At the HSE06 level, Na$_{21}$Sr$_{2}$O(CN$_{2}$)$_{11}$(NH$_{2}$) (space group Cm) shows a calculated E$_{g}$ of 4.2 eV. At the HSE06 level, Sn$_{4}$B$_{2}$O$_{11}$ (space group P2) shows a calculated direct gap E$_{g}$^dir of 3.38 eV and a calculated band gap in the presence of spin-orbit coupling of 3.28 eV. According to an optimally tuned hybrid (PBE-based), RbZnHTe (space group P2$_{1}$/m) has a tuned short-range Fock exchange fraction α of 34.9 % and a quadratic spread of the Wannier function used to tune the functional of 3.33 Å². According to HSE06, Ba4Nb6O19 (space group I23) has an E$_{form}$ of -2.9 eV/atom. At the HSE06 level, RbNa2LiSc4O8 (space group R3m) shows a calculated E$_{g}$ of 4.2 eV. According to r²SCAN, the B$_{5}$CN$_{4}$(010) surface (space group Pmma) has an E$_{surf}$ of 2.8 J/m^2. According to r²SCAN, the Na$_{4}$TeO$_{5}$(011) surface (space group P-1) has an E$_{surf}$ of 0.8 J/m^2. According to HSE06, MgSc$_{2}$O$_{4}$ (space group Fd-3m) has a calculated direct gap E$_{g}$^dir of 5.72 eV. Experimentally, Cu3As (I-43d) has a density of 7.93 g/cm³ (domeykite, calculated from X-ray cell). At the r²SCAN level, domeykite (Cu$_{3}$As) shows a mass per unit volume of 8.04 g/cm3, an energy above the lowest-energy combination of other phases of 7 meV per atom, an atomisation energy per atom of 3.63 eV/atom and a density of states at the Fermi level of 0.20 per eV per atom. Experiment gives SiC (4H, P63mc) a refractive index of 2.64 (at 600 nm). Experiment gives SiC (phase not stated) a size of the birefringence of 0.043 (single crystal, at 589 nm). At the r2SCAN with independent particles and HSE06's gap, at long wavelengths level, SiC (space group Pnma) (gap: HSE06, wavelength: 589, thickness: 500) shows a long-wavelength refractive index (IPA) of 2.50 and a Δn(ω→0) in the IPA of 0.054. In experiments on Ni2SiO4 (Pnma), the density is 4.921 g/cm³ (olivine, from X-ray cell). At the r2SCAN+U level, Ni$_{2}$SiO$_{4}$ (space group Pnma) shows a mass per unit volume of 4.89 g/cm3 and an energy above the lowest-energy combination of other phases of -8 meV per atom. At the r²SCAN level, the chalcopyrite BeGeAs$_{2}$(111) surface (remark: may be polar) shows an E$_{surf}$ of 1.0 J/m^2. According to r2SCAN+rVV10, Ge31MoAsTe7Se24 (space group Cm) has a G of 25 GPa and a modulus of elasticity in tension of 62 GPa. At the r²SCAN level, Au$_{5}$Ir$_{3}$Te$_{6}$ (space group Cmcm) shows a mass per unit volume of 11.70 g/cm3, an energy above the lowest-energy combination of other phases of 142 meV per atom, an atomisation energy per atom of 3.80 eV/atom and a density of states at the Fermi level of 0.42 per eV per atom. According to HSE06, NaBa$_{5}$GeBiO$_{2}$ (space group Pnnm) has a volume per atom of 30 Å³ per atom. At the r²SCAN level, TaNbPb (space group P4/nmm) shows a mass per unit volume of 12.52 g/cm3, an atomisation energy per atom of 5.58 eV/atom and a density of states at the Fermi level of 0.774 per eV per atom. According to PBEsol, the (31-1) surface of Ti5Ga2 (space group P21/m) has an electron work function of 4.0 eV. According to r²SCAN, Ni12Zn4N3 (space group Im-3m) has a mass per unit volume of 8.44 g/cm3, an energy above the lowest-energy combination of other phases of 8 meV per atom, an atomisation energy per atom of 4.17 eV/atom and a density of states at the Fermi level of 0.62 per eV per atom. According to r2SCAN+U, V$_{3}$O$_{7}$ (space group Pbca) has a G of 37 GPa and a modulus of elasticity in tension of 92 GPa. According to r2SCAN+rVV10, PbCd$_{14}$Te$_{16}$ (space group P-42m) has a G of 13 GPa and a modulus of elasticity in tension of 35 GPa. According to r²SCAN, LiPbGaF$_{6}$ (space group P-31c) has a net magnetization of 0.0 μ_B/atom. According to r2SCAN+rVV10, BaAg$_{2}$SiSe$_{3}$S (space group Cm) has a volume per atom of 25 Å³ per atom. According to r²SCAN, Ta2Co3Ga (space group P63/mmc) has a calculated E$_{g}$ of 0.0 eV. According to r²SCAN, Ba$_{3}$PO$_{2}$N$_{2}$H (space group Pnma) has a bulk modulus B of 71 GPa. At the r2SCAN+rVV10 level, NiCoTaTe2 (space group Pnma) shows a volume per atom of 20 Å³ per atom. According to r²SCAN, LiCa$_{2}$YS$_{4}$ (space group Cmmm) has an E$_{form}$ of -2.3 eV/atom. According to r2SCAN+rVV10, the (010) surface of Cd4ZnBe3S8 (space group Pc) has an E$_{surf}$ of 1.1 J/m^2. At the r²SCAN level, RbY$_{2}$Sc$_{2}$Hf$_{2}$B$_{10}$O$_{2}$ (space group P-6m2) shows an E$_{form}$ of -1.3 eV/atom. At the evGW0 level, Al$_{2}$Si$_{2}$B$_{2}$O$_{5}$N$_{2}$(PO$_{4}$)(OH) (space group P1) shows a calculated E$_{g}$ of 6.4 eV. When Bi4Ge3O12 (I-43d) is measured, the band gap is 4.1 eV (eulytite, 298 K, approximate value). At the HSE06 level, BGO (Bi$_{4}$Ge$_{3}$O$_{12}$) shows a calculated direct gap E$_{g}$^dir of 4.99 eV. According to r²SCAN, Nb$_{3}$O$_{7}$ (space group C2/m) has a mass per unit volume of 4.65 g/cm3, an energy above the lowest-energy combination of other phases of 2 meV per atom, an atomisation energy per atom of 6.78 eV/atom and a density of states at the Fermi level of 0.22 per eV per atom. At the r²SCAN level, CdSe$_{3}$I$_{2}$ (space group P-1) shows a mass per unit volume of 4.55 g/cm3, an energy above the lowest-energy combination of other phases of 29 meV per atom and an atomisation energy per atom of 2.19 eV/atom.